Crystal & Symmetry & Method & ΔE$_f$ [eV atom⁻¹] \\
\hline
Si$_3$B$_4$O$_{12}$ & Fdd2 & r2SCAN+rVV10 & -2.75 \\